First-principles data

Task: estimate the r2SCAN meta-GGA result for O9 P3 Zn1 in Cc.
Answer: site moments (Zn) 0.08 μB

Task: estimate the r2SCAN meta-GGA result for Ca8 In1 Sn2 in C2/m.
Answer: site moments (In) -0.05 μB

Task: estimate the r2SCAN meta-GGA result for EuV2PoO8 in I-4m2.
Answer: site moments (Eu) 6.38 μB

Task: estimate the r2SCAN meta-GGA result for Fe15 Ti2 Y2 in R-3m.
Answer: site moments (Y) -0.40 μB and site moments (Ti) -1.19 μB

Task: estimate the r2SCAN meta-GGA result for As2 Mn1 Sc3 Zr3 in P-62m.
Answer: site moments (Sc) -0.21 μB, site moments (Zr) -0.12 μB and site moments (Mn) 3.10 μB

Q: What does r2SCAN+rVV10 give for Mn1 Np1 Te4 Tl2 in P2/m?
A: The site moments (Mn) is 4.47 μB and the site moments (Np) is 3.40 μB.

Task: estimate the r2SCAN+U result for F6 Fe1 Nb1 in P-1.
Answer: site moments (Fe) 3.45 μB and site moments (Nb) -0.48 μB

Q: What does r2SCAN meta-GGA give for Ca3Ag(CO3)4 in C2?
A: The site moments (Ag) is 0.27 μB.